the (30-32) twin boundary in WC-type TaN; PBEsol (remark: not checked against measurements; a lower structure may exist); σ$_{GB}$ (grain boundary energy): 2.527 J m⁻²
[1$\bar{2}$10](10$\bar{1}$3) STGB of hcp Hf; PBEsol (remark: the same calculation in r2SCAN missed its lab check); σ$_{GB}$ (grain boundary energy): 0.384 J m⁻²